{"compound": "C-doped InSb (F-43m, 4.5×10²⁰ cm⁻³, 3.12% of Sb sites substituted)", "system": "periodically arranged neutral impurities, cell dimensions from r2SCAN+rVV10 for the undoped crystal, no spin-orbit interaction", "method": "LAK on r2SCAN geometries", "remark": "not checked against measurements", "number of mobile holes per impurity atom": 1}
{"compound": "Ge-doped BP (F-43m, 6.7×10²⁰ cm⁻³, 1.56% of P sites substituted)", "system": "periodically repeated neutral dopants, lattice constants fixed at the undoped r2SCAN values, no SOC", "method": "LAK on r2SCAN geometries", "remark": "not checked against measurements", "number of mobile holes per impurity atom": 1}
{"compound": "Be-doped GaAlAs2 (P-4m2, 6.25% of Al sites substituted, 6.8×10²⁰ cm⁻³)", "system": "chemically ordered alloy, periodic neutral impurities, r2SCAN lattice of the undoped host, spin-orbit coupling neglected", "method": "LAK on r2SCAN geometries", "remark": "not checked against measurements", "number of mobile holes per impurity atom": 1}
{"compound": "AlAs (F-43m) with Mg on 3.12% of the Al sites (6.8×10²⁰ cm⁻³)", "system": "periodic array of neutral dopants, at the undoped r2SCAN lattice, no spin-orbit coupling", "method": "HSE06 on r2SCAN geometries", "remark": "not checked against measurements", "number of mobile holes per impurity atom": 1, "computed undoped band-gap energy Eg0 [eV]": 2.086}
{"compound": "Cd-doped InAlP2 (P-4m2, 3.12% of Al sites substituted, 3.4×10²⁰ cm⁻³)", "system": "chemically ordered alloy, periodic neutral impurities, r2SCAN lattice of the undoped host, spin-orbit coupling neglected", "method": "r2SCAN meta-GGA", "remark": "not checked against measurements", "number of mobile holes per impurity atom": 1}
{"compound": "Zn-doped InAlP2 (P-4m2, 6.25% of In sites substituted, 6.8×10²⁰ cm⁻³)", "system": "chemically ordered alloy, periodic neutral impurities, r2SCAN lattice of the undoped host, spin-orbit coupling neglected", "method": "TASK on r2SCAN geometries", "remark": "not checked against measurements", "number of mobile holes per impurity atom": 1}
{"compound": "F-43m BP with [Be_B] = 1.3×10²¹ cm⁻³ (3.12% of B sites)", "system": "periodically repeated neutral dopants, lattice constants fixed at the undoped r2SCAN values, no SOC", "method": "TASK on r2SCAN geometries", "remark": "not checked against measurements", "number of mobile holes per impurity atom": 1}
{"compound": "Be-doped cubic BN (F-43m) with 6.25% of the B sites substituted (5.3×10²¹ cm⁻³)", "system": "periodically repeated neutral dopants, lattice constants fixed at the undoped r2SCAN values, no SOC", "method": "HSE06 on r2SCAN geometries", "remark": "not checked against measurements", "number of mobile holes per impurity atom": 1, "computed undoped band-gap energy Eg0 [eV]": 5.787}
{"compound": "S-site-doped 2H-WS2 (P63/mmc) with an atomic ratio Sb/(S + Sb) of 1% (3.7×10²⁰ cm⁻³)", "system": "neutral dopants periodically arranged in the layered bulk, cell fixed to the undoped r2SCAN+rVV10 one, spin-orbit interaction omitted", "method": "TASK on r2SCAN+rVV10 geometries", "remark": "not checked against measurements", "number of mobile holes per impurity atom": 1}